Task: estimate the DFT (PBEsol) result for tetragonal Ba2ZrGeO6 (space group P4/mmm).
Answer: elastic constant C33 312.0 GPa, elastic constant C44 106.4 GPa, Poisson's ratio (Hill average) 0.233, longitudinal speed of sound in a polycrystal 6.761 km/s, transverse speed of sound in a polycrystal 3.989 km/s and elastic Debye temperature 555.1 K

Q: What does HSE06 hybrid DFT give for tetragonal Y3Pt2Ga (space group P4/mmm)?
A: The elastic constant C33 is 155.0 GPa, the elastic constant C44 is 41.35 GPa, the Poisson's ratio (Hill average) is 0.312, the longitudinal speed of sound in a polycrystal is 4.004 km/s, the transverse speed of sound in a polycrystal is 2.093 km/s and the elastic Debye temperature is 249.2 K.

Q: What does DFT (PBEsol) give for tetragonal TaTiRu6 (space group P4/mmm)?
A: The elastic constant C33 is 391.2 GPa, the elastic constant C44 is 162.0 GPa, the Poisson's ratio (Hill average) is 0.315, the longitudinal speed of sound in a polycrystal is 6.049 km/s, the transverse speed of sound in a polycrystal is 3.143 km/s and the elastic Debye temperature is 434.0 K.

Task: estimate the DFT (PBEsol) result for rhombohedral Ga3AlAs3Bi (space group R3m).
Answer: elastic constant C33 113.7 GPa, elastic constant C44 27.72 GPa, Poisson's ratio (Hill average) 0.281, longitudinal speed of sound in a polycrystal 4.247 km/s, transverse speed of sound in a polycrystal 2.344 km/s and elastic Debye temperature 266.6 K

Q: What does DFT (PBEsol) give for Zr3MoAu2 (space group P4/mmm)?
A: The elastic constant C33 is 183.4 GPa, the elastic constant C44 is 45.33 GPa, the Drude plasma energy (mean over directions) is 4.185 eV, the Drude plasma energy (in the basal plane) is 4.443 eV, the Drude plasma energy (along c) is 3.614 eV and the resistivity times mean free path, ρλ (mean over directions) is 11.24 10⁻¹⁶ Ω m².

Q: What does HSE06 hybrid DFT give for Ta2SiC (space group P63/mmc)?
A: The elastic constant C33 is 391.1 GPa, the elastic constant C44 is 224.0 GPa, the Poisson's ratio (Hill average) is 0.281, the longitudinal speed of sound in a polycrystal is 5.770 km/s, the transverse speed of sound in a polycrystal is 3.184 km/s and the elastic Debye temperature is 442.2 K.

Task: estimate the DFT (PBEsol) result for ZrNiSi2 (space group P4/nmm).
Answer: elastic constant C33 194.9 GPa, elastic constant C44 124.0 GPa, Poisson's ratio (Hill average) 0.239, longitudinal speed of sound in a polycrystal 6.800 km/s, transverse speed of sound in a polycrystal 3.984 km/s and elastic Debye temperature 535.0 K

Task: estimate the DFT (PBEsol) result for Mo2NbIr (space group P42/mmc).
Answer: elastic constant C33 492.4 GPa, elastic constant C44 82.68 GPa, Poisson's ratio (Hill average) 0.320, longitudinal speed of sound in a polycrystal 5.847 km/s, transverse speed of sound in a polycrystal 3.009 km/s and elastic Debye temperature 401.7 K

Task: estimate the HSE06 hybrid DFT result for tetragonal Ba2RuRhGe2 (space group P-4m2) (remark: doubtful: it relaxed to a cell whose proportions differ from the given one's by over 8%).
Answer: elastic constant C33 10.92 GPa, elastic constant C44 6.64 GPa, Poisson's ratio (Hill average) 0.193, longitudinal speed of sound in a polycrystal 2.852 km/s, transverse speed of sound in a polycrystal 1.760 km/s and elastic Debye temperature 187.7 K

Task: estimate the rVV10 result for rhombohedral Ti3S3Se2Te (space group R3).
Answer: elastic constant C33 42.52 GPa, elastic constant C44 10.78 GPa and Poisson's ratio (Hill average) 0.247

Task: estimate the DFT (PBEsol) result for BaAgAu2Ga (space group I-4m2).
Answer: elastic constant C33 94.05 GPa, elastic constant C44 16.56 GPa, Drude plasma energy (mean over directions) 4.923 eV, Drude plasma energy (in the basal plane) 5.371 eV, Drude plasma energy (along c) 3.874 eV and resistivity times mean free path, ρλ (mean over directions) 15.63 10⁻¹⁶ Ω m²

Q: What does DFT (PBEsol) give for rhombohedral NiSiO3 (space group R3c)?
A: The elastic constant C33 is 414.8 GPa, the elastic constant C44 is 140.7 GPa, the largest spin moment on one atom is 1.545 μB, the Poisson's ratio (Hill average) is 0.258, the longitudinal speed of sound in a polycrystal is 9.154 km/s and the transverse speed of sound in a polycrystal is 5.227 km/s.

Q: What does DFT-LDA give for Ir2Si3 (space group P-3m1)?
A: The elastic constant C33 is 330.5 GPa, the elastic constant C44 is 74.07 GPa, the Poisson's ratio (Hill average) is 0.366, the longitudinal speed of sound in a polycrystal is 5.421 km/s, the transverse speed of sound in a polycrystal is 2.491 km/s and the elastic Debye temperature is 343.6 K.

Task: estimate the DFT (PBEsol) result for tetragonal BaSrCa2Li (space group P4/mmm).
Answer: elastic constant C33 25.75 GPa, elastic constant C44 5.14 GPa, Drude plasma energy (mean over directions) 2.036 eV, Drude plasma energy (in the basal plane) 1.966 eV, Drude plasma energy (along c) 2.170 eV and resistivity times mean free path, ρλ (mean over directions) 27.50 10⁻¹⁶ Ω m²

Q: What does DFT (PBEsol) give for tetragonal Ag3Sc2Au2Zn (space group P-4m2)?
A: The elastic constant C33 is 147.1 GPa, the elastic constant C44 is 66.18 GPa, the Poisson's ratio (Hill average) is 0.352, the longitudinal speed of sound in a polycrystal is 4.005 km/s, the transverse speed of sound in a polycrystal is 1.916 km/s and the elastic Debye temperature is 248.4 K.

Q: What does rVV10 give for trigonal Ti3SSe5 (space group P3m1)?
A: The elastic constant C33 is 43.95 GPa, the elastic constant C44 is 13.07 GPa and the Poisson's ratio (Hill average) is 0.251.